Task: estimate the MS2 result for MgZn₂CdS₂Se₂ [No. 6] (remark: doubtful: it includes the strain energy of another functional's geometry).
Answer: formation energy per atom -0.9 eV atom⁻¹